- pair of neutral Si and Re atoms in vacuum, screened-to-unscreened ratio of the internuclear potential, for the lowest state found: scalar-relativistic r2SCAN (remark: not checked against measurements) φ(r = 0.6 Å) 0.0324, φ(r = 0.7 Å) 0.0223, φ(r = 0.8 Å) 0.0157
- pair of neutral S and As atoms in vacuum, screened-to-unscreened ratio of the internuclear potential, for the lowest state found: scalar-relativistic r2SCAN (remark: not checked against measurements) φ(r = 1.1 Å) 0.00824, φ(r = 1.2 Å) 0.00564, φ(r = 1.3 Å) 0.00361, φ(r = 1.4 Å) 0.00207, φ(r = 1.5 Å) 0.000951, φ(r = 1.6 Å) 0.000154
- pair of neutral Mg and La atoms in vacuum, screened-to-unscreened ratio of the internuclear potential, for the lowest state found: scalar-relativistic r2SCAN (remark: not checked against measurements; r2SCAN's free La atom has a configuration that isn't the lowest in CCSD(T)) φ(r = 0.9 Å) 0.0160, φ(r = 1 Å) 0.0122, φ(r = 1.1 Å) 0.00956, φ(r = 1.2 Å) 0.00763, φ(r = 1.3 Å) 0.00601, φ(r = 1.4 Å) 0.00462
- pair of neutral Ni and Tl atoms in vacuum, screened-to-unscreened ratio of the internuclear potential, for the lowest state found: scalar-relativistic r2SCAN (remark: not checked against measurements; lacks spin-orbit coupling, which matters here) φ(r = 1 Å) 0.00568, φ(r = 1.1 Å) 0.00399, φ(r = 1.2 Å) 0.00278, φ(r = 1.3 Å) 0.00191, φ(r = 1.4 Å) 0.00130, φ(r = 1.5 Å) 0.000855
- pair of neutral Mg and Mn atoms in vacuum, screened-to-unscreened ratio of the internuclear potential, for the lowest state found: scalar-relativistic r2SCAN (remark: not checked against measurements) φ(r = 0.15 Å) 0.358, φ(r = 0.2 Å) 0.272, φ(r = 0.25 Å) 0.215, φ(r = 0.3 Å) 0.175, φ(r = 0.35 Å) 0.139, φ(r = 0.4 Å) 0.110
- pair of neutral Sc and In atoms in vacuum, screened-to-unscreened ratio of the internuclear potential, for the lowest state found: scalar-relativistic r2SCAN (remark: not checked against measurements) φ(r = 2.2 Å) 7.33e-05, φ(r = 2.4 Å) -0.000111, φ(r = 2.6 Å) -0.000215
- an isolated pair of neutral Ar and I atoms, lowest electronic state found, the interaction energy over the bare nuclei's repulsion: scalar-relativistic r2SCAN (remark: not checked against measurements) φ(r = 3.25 Å) 2.65e-06, φ(r = 3.5 Å) -4.14e-06
- pair of neutral N and Kr atoms in vacuum, screened-to-unscreened ratio of the internuclear potential, for the lowest state found: scalar-relativistic r2SCAN (remark: not checked against measurements) φ(r = 0.125 Å) 0.406, φ(r = 0.15 Å) 0.351, φ(r = 0.2 Å) 0.270, φ(r = 0.25 Å) 0.218, φ(r = 0.3 Å) 0.176, φ(r = 0.35 Å) 0.141
- pair of neutral Se and Hf atoms in vacuum, screened-to-unscreened ratio of the internuclear potential, for the lowest state found: scalar-relativistic r2SCAN (remark: not checked against measurements) φ(r = 0.35 Å) 0.0837, φ(r = 0.4 Å) 0.0649, φ(r = 0.45 Å) 0.0513, φ(r = 0.5 Å) 0.0410, φ(r = 0.6 Å) 0.0260, φ(r = 0.7 Å) 0.0167
- system of two uncharged Sb atoms in free space, screened-to-unscreened ratio of the internuclear potential, for the lowest state found: scalar-relativistic r2SCAN (remark: not checked against measurements) φ(r = 1.4 Å) 0.00203, φ(r = 1.5 Å) 0.00143, φ(r = 1.6 Å) 0.000990, φ(r = 1.8 Å) 0.000404, φ(r = 2 Å) 7.26e-05, φ(r = 2.2 Å) -9.99e-05
- pair of neutral Zn and Te atoms in vacuum, screened-to-unscreened ratio of the internuclear potential, for the lowest state found: scalar-relativistic r2SCAN (remark: not checked against measurements) φ(r = 1.3 Å) 0.00237, φ(r = 1.4 Å) 0.00163, φ(r = 1.5 Å) 0.00110, φ(r = 1.6 Å) 0.000717, φ(r = 1.8 Å) 0.000247, φ(r = 2 Å) 1.51e-05
- pair of neutral Sc and As atoms in vacuum, screened-to-unscreened ratio of the internuclear potential, for the lowest state found: scalar-relativistic r2SCAN (remark: not checked against measurements) φ(r = 1.2 Å) 0.00547, φ(r = 1.3 Å) 0.00383, φ(r = 1.4 Å) 0.00265, φ(r = 1.5 Å) 0.00175, φ(r = 1.6 Å) 0.00107, φ(r = 1.8 Å) 0.000139
- pair of neutral N and Ga atoms in vacuum, screened-to-unscreened ratio of the internuclear potential, for the lowest state found: scalar-relativistic r2SCAN (remark: not checked against measurements) φ(r = 0.9 Å) 0.0141, φ(r = 1 Å) 0.00929, φ(r = 1.1 Å) 0.00579, φ(r = 1.2 Å) 0.00331, φ(r = 1.3 Å) 0.00162, φ(r = 1.4 Å) 0.000530
- pair of neutral Al and Ag atoms in vacuum, screened-to-unscreened ratio of the internuclear potential, for the lowest state found: scalar-relativistic r2SCAN (remark: not checked against measurements) φ(r = 0.2 Å) 0.249, φ(r = 0.25 Å) 0.191, φ(r = 0.3 Å) 0.151, φ(r = 0.35 Å) 0.123, φ(r = 0.4 Å) 0.100, φ(r = 0.45 Å) 0.0808
- an isolated pair of neutral B and Na atoms, lowest electronic state found, the interaction energy over the bare nuclei's repulsion: scalar-relativistic r2SCAN (remark: not checked against measurements) φ(r = 0.05 Å) 0.717, φ(r = 0.07 Å) 0.643, φ(r = 0.1 Å) 0.550, φ(r = 0.125 Å) 0.484, φ(r = 0.15 Å) 0.427, φ(r = 0.2 Å) 0.339
- pair of neutral Ni and Os atoms in vacuum, screened-to-unscreened ratio of the internuclear potential, for the lowest state found: scalar-relativistic r2SCAN (remark: not checked against measurements; lacks spin-orbit coupling, which matters here) φ(r = 1.6 Å) 0.000201, φ(r = 1.8 Å) -5.8e-05, φ(r = 2 Å) -0.000163